Simulation summary

SCAN gives AuZn₂Ge [P4/mmm, no. 123] a volume of 16 Å³/atom.

DFT-r2SCAN gives PbGe₇SeTe₇ [Cm, no. 8] (-1.5% uniaxial strain along [100]) a hole eff. mass (directional harmonic avg.) of 0.200 m_e, an energy difference ΔE with respect to the unstrained lattice of 0.535 meV atom⁻¹ and a σ (uniaxial, tension positive) of -0.327 GPa.

DFT-PBEsol gives Cs₃PbSb₃ [Cm, no. 8] a calculated energy gap of 0.0 eV.

rev-vdW-DF2 predicts that W3CrO12 [Cm] (+2% biaxial strain in the (001) plane) has a calculated energy gap of 1.3 eV.

DFT (LDA) predicts that WNi₇ [Fm-3m, no. 225] (+0.8% uniaxial strain along [111]) (remark: doubtful) has a maximum spin magnetic moment on a single atom of 0.000 μB.

SOGGA predicts that Pb2Lu2O5 [P4/mmm] has a calculated minimum direct energy gap of 0.369 eV.

SevenNet-0+D3(BJ) (machine-learned potential) gives As₃S₃O₂ [I4/mmm, no. 139] a volume of 16 Å³/atom.

DFT-HSE06 gives Al₄PAsSb₂ [Cm, no. 8] (-3% uniaxial strain along [001]) a calculated minimum direct energy gap of 1.706 eV, a hole eff. mass (directional harmonic avg.) of 0.251 m_e, an energy difference ΔE with respect to the unstrained lattice of 7.406 meV atom⁻¹ and a σ (uniaxial, tension positive) of -3.067 GPa.

Experiment gives unstrained CdS (P63mc) an electron mass of 0.21 m_e (average weighted mass). DFT-PBEsol gives wurtzite CdS [P63mc] (+1% uniaxial strain along [1-100]) a CBM effective mass of 0.12 m_e.

PET-OMAD-S (machine-learned potential) predicts that SnGe12Si [R3m] (remark: without LO-TO splitting) has a top zone-centre optical mode of 376 cm⁻¹.

optPBE-vdW gives RbZnInCl6 [P312] a min. optical phonon freq. at Γ (imag. as negative) of 54.57 cm⁻¹.

When unstrained B2O3 (α, hexagonal, P3121) is measured, the band gap is 9.0 eV. HSE06@PBE predicts that α-B2O3 [P3121] (+3% uniaxial strain along [0001]) has a calculated energy gap of 8.5 eV.

DFT-r2SCAN gives K3NbO4 [I-42m] an E_f of -2.4 eV/atom.

DFT-PBEsol predicts that MgCu₂O₃ [Cmmm, no. 65] has an E_f of -1.1 eV/atom.

WC predicts that Hf₂InN [R-3m, no. 166] (+2% uniaxial strain along [11-20], other dimensions held) has a calculated energy gap of 0.0 eV.

DFT-r2SCAN predicts that purple plague (AuAl₂) has a 589 nm reflectivity of 53.69 %, a refractive index at a wavelength of 589 nm of 0.711, a k at 589 nm of 1.792, a refractive index at a wavelength of 193 nm of 0.919 and a k at 193 nm of 2.028.

TM gives Ge₃Sn₄ [P-3m1, no. 164] (remark: doubtful: it includes the strain energy of another functional's geometry) an E_f of 0.1 eV/atom.

DFT (LDA) predicts that Cd₃Zn₃SeTe₅ [P3m1, no. 156] has a CBM effective mass of 0.07 m_e.

DFT (LDA) gives In₄GaPSb₄ [R3m, no. 160] (remark: doubtful: it includes the strain energy of another functional's geometry) an E_f of 0.0 eV/atom.

HSE06@PBE gives GaAl₄B₃P₈ [Cm, no. 8] a calculated energy gap of 1.5 eV.

PBEsol+SOC predicts that MoPd₃Si₂ [P4/mmm, no. 123] has a N(E) within ~0.2 eV of E_F of 0.628 states/eV per atom.

optB88-vdW gives Sc₂Bi₂Sb₂Se₉ [Cm, no. 8] (remark: doubtful) a CBM effective mass of 0.52 m_e.

DD-r²SCANH+SOC predicts that BeZnSeTe [Pmm2, no. 25] has a calculated energy gap of 2.6 eV.

DFT-PBEsol predicts that YGa₃ [Pm-3m, no. 221] (-3% biaxial strain in the (001) plane) has a N(E) within ~0.2 eV of E_F of 0.418 states/eV per atom, an energy difference ΔE with respect to the unstrained lattice of 20.26 meV atom⁻¹ and an average in-plane stress (tensile positive) of -5.743 GPa.

DFT-PBEsol predicts that Lu2NiZnO6 [C2/m] has a volume of 10 Å³/atom.

SevenNet-l3i5 (machine-learned potential) predicts that Ni₅FeCo₄ [P4/mmm, no. 123] (remark: without LO-TO splitting) has a top zone-centre optical mode of 285 cm⁻¹.

DFT-PBEsol predicts that BaSrAs₂O₆ [Cm, no. 8] has a threshold energy for strong absorption (10 per micrometer) of 1.872 eV, a 589 nm reflectivity of 27.22 %, a refractive index at a wavelength of 589 nm of 2.970, a k at 589 nm of 0.750, a refractive index at a wavelength of 193 nm of 2.400 and a k at 193 nm of 0.703.

DFT-HSE06 gives C₆H₈Cl₂N₂Pt [P2/c, no. 13] a calculated energy gap of 3.0 eV.

SevenNet-l3i5 (machine-learned potential) predicts that LaCoAs [I4₁md, no. 109] has a G_H of 16.26 GPa, a Hill Young's modulus E_H of 46.02 GPa, an elastic stiffness constant C11 of 109.7 GPa, an elastic stiffness constant C12 of 67.55 GPa, an elastic stiffness constant C13 of 88.17 GPa and an elastic stiffness constant C33 of 125.2 GPa.

PET-OMat-S (machine-learned potential) gives Gd₄SnPTe₂ [Cmmm, no. 65] (P2/m order with 62% unlike pairs) an E_rel (reference: P2/m ordering, 46% unlike pairs) of 33.13 meV atom⁻¹.

DFT-PBEsol gives SrCaY4O8 [F-43m] a bulk elastic modulus of 119 GPa.

rev-vdW-DF2 predicts that sulfur [Cmcm, no. 63] (at 3 GPa) has a hole eff. mass (directional harmonic avg.) of 0.389 m_e.